ZnGa4Al7 (P-3m1)
functional: r2SCAN meta-GGA
shear modulus: 19.1 GPa
Young's modulus: 53.0 GPa
Poisson ratio: 0.39
density: 4.56 g/cm³
hydrostatic bulk modulus: 79.6 GPa
universal anisotropy index: 0.20

TaNi2Al5 (I4/mmm, tetragonal)
functional: r2SCAN meta-GGA
shear modulus: 97.0 GPa
Young's modulus: 241 GPa
Poisson ratio: 0.24
density: 6.55 g/cm³
hydrostatic bulk modulus: 154 GPa
universal anisotropy index: 0.20

LiSr2NH2 (Pnma)
functional: r2SCAN meta-GGA
shear modulus: 21.8 GPa
Young's modulus: 54.2 GPa
Poisson ratio: 0.24
density: 3.27 g/cm³
hydrostatic bulk modulus: 31.4 GPa
universal anisotropy index: 2.5

Hf2IrGe (P21/m)
functional: r2SCAN meta-GGA
shear modulus: 65.1 GPa
Young's modulus: 171 GPa
Poisson ratio: 0.31
density: 13.8 g/cm³
hydrostatic bulk modulus: 146 GPa
universal anisotropy index: 1.3

FeGe2 (C2/m)
functional: r2SCAN meta-GGA
shear modulus: 73.1 GPa
Young's modulus: 178 GPa
Poisson ratio: 0.22
density: 7.57 g/cm³
hydrostatic bulk modulus: 102 GPa
universal anisotropy index: 0.92
observed: FeGe2 (tetragonal, I4/mcm): density 7.7 g/cm³

Pd4Pt5Zn2 (C2/m)
functional: r2SCAN meta-GGA
shear modulus: 57.1 GPa
Young's modulus: 157 GPa
Poisson ratio: 0.38
density: 15.7 g/cm³
hydrostatic bulk modulus: 212 GPa
universal anisotropy index: 0.85

C20H20N6O8Zn (P-1)
functional: r2SCAN+rVV10
shear modulus: 11.3 GPa
Young's modulus: 30.1 GPa
Poisson ratio: 0.33
density: 1.86 g/cm³
hydrostatic bulk modulus: 20.1 GPa
universal anisotropy index: 9.7

ZrTa2Ru (Immm, orthorhombic)
functional: r2SCAN meta-GGA
shear modulus: 89.0 GPa
Young's modulus: 232 GPa
Poisson ratio: 0.30
density: 13 g/cm³
hydrostatic bulk modulus: 195 GPa
universal anisotropy index: 0.11

rubidium hexafluoromanganate(IV) (Rb2MnF6) (Fm-3m, cubic)
functional: r2SCAN+U
shear modulus: 9.4 GPa
Young's modulus: 24.6 GPa
Poisson ratio: 0.30
density: 3.71 g/cm³
hydrostatic bulk modulus: 21.0 GPa
universal anisotropy index: 0.03
observed: density 3.7 g/cm³ (cubic, K2PtCl6 type, flotation)

Rh6Zn5In (Immm, orthorhombic)
functional: r2SCAN meta-GGA
shear modulus: 82.7 GPa
Young's modulus: 217 GPa
Poisson ratio: 0.31
density: 10.6 g/cm³
hydrostatic bulk modulus: 191 GPa
universal anisotropy index: 0.56

RbNbTeO6 (Imma)
functional: r2SCAN meta-GGA
shear modulus: 90.0 GPa
Young's modulus: 217 GPa
Poisson ratio: 0.21
density: 4.89 g/cm³
hydrostatic bulk modulus: 124 GPa
universal anisotropy index: 0.08

Zr4IrAl (I422, tetragonal)
functional: r2SCAN meta-GGA
shear modulus: 35.5 GPa
Young's modulus: 97.4 GPa
Poisson ratio: 0.37
density: 7.97 g/cm³
hydrostatic bulk modulus: 128 GPa
universal anisotropy index: 0.32

Zr5Mo (C2/m)
functional: r2SCAN meta-GGA
shear modulus: 40.9 GPa
Young's modulus: 108 GPa
Poisson ratio: 0.32
density: 7.00 g/cm³
hydrostatic bulk modulus: 97.2 GPa
universal anisotropy index: 0.28

Mn2IrSi (I-4m2, tetragonal)
functional: r2SCAN meta-GGA
shear modulus: 70.2 GPa
Young's modulus: 185 GPa
Poisson ratio: 0.31
density: 10.4 g/cm³
hydrostatic bulk modulus: 165 GPa
universal anisotropy index: 0.93

Ba2RhPdGa6 (R-3m, rhombohedral)
functional: r2SCAN meta-GGA
shear modulus: 38.2 GPa
Young's modulus: 97.8 GPa
Poisson ratio: 0.28
density: 6.73 g/cm³
hydrostatic bulk modulus: 73.7 GPa
universal anisotropy index: 0.94

MgNiRuGa (Pmmm, orthorhombic)
functional: r2SCAN meta-GGA
shear modulus: 87.7 GPa
Young's modulus: 222 GPa
Poisson ratio: 0.27
density: 7.91 g/cm³
hydrostatic bulk modulus: 158 GPa
universal anisotropy index: 0.35

ScMn4Al8 (I4/mmm, tetragonal)
functional: r2SCAN meta-GGA
shear modulus: 84.5 GPa
Young's modulus: 197 GPa
Poisson ratio: 0.17
density: 4.10 g/cm³
hydrostatic bulk modulus: 98.5 GPa
universal anisotropy index: 0.10

Cr3Se2S2 (C2/m, monoclinic)
functional: r2SCAN meta-GGA
shear modulus: 39.4 GPa
Young's modulus: 101 GPa
Poisson ratio: 0.29
density: 4.86 g/cm³
hydrostatic bulk modulus: 78.8 GPa
universal anisotropy index: 0.50

Ni12ZnB5 (Immm)
functional: r2SCAN meta-GGA
shear modulus: 103 GPa
Young's modulus: 269 GPa
Poisson ratio: 0.31
density: 8.33 g/cm³
hydrostatic bulk modulus: 235 GPa
universal anisotropy index: 0.11

IrPd3Sn4 (Pm, monoclinic)
functional: r2SCAN meta-GGA
shear modulus: 44.1 GPa
Young's modulus: 118 GPa
Poisson ratio: 0.34
density: 10.6 g/cm³
hydrostatic bulk modulus: 119 GPa
universal anisotropy index: 2.2

Ag2SnAsSe4 (P1, triclinic)
functional: r2SCAN meta-GGA
shear modulus: 17.0 GPa
Young's modulus: 44.3 GPa
Poisson ratio: 0.30
density: 6.43 g/cm³
hydrostatic bulk modulus: 35.0 GPa
universal anisotropy index: 0.83

Sc5C (R-3m, rhombohedral)
functional: r2SCAN meta-GGA
shear modulus: 37.5 GPa
Young's modulus: 95.0 GPa
Poisson ratio: 0.27
density: 3.02 g/cm³
hydrostatic bulk modulus: 67.3 GPa
universal anisotropy index: 1.8

LiSm2IrO6 (P21/c, monoclinic)
functional: r2SCAN meta-GGA
shear modulus: 60.4 GPa
Young's modulus: 157 GPa
Poisson ratio: 0.30
density: 8.43 g/cm³
hydrostatic bulk modulus: 131 GPa
universal anisotropy index: 0.43

Y6HfS8 (Fm-3m, cubic)
functional: r2SCAN meta-GGA
shear modulus: 52.8 GPa
Young's modulus: 132 GPa
Poisson ratio: 0.25
density: 4.90 g/cm³
hydrostatic bulk modulus: 88.9 GPa
universal anisotropy index: 1.3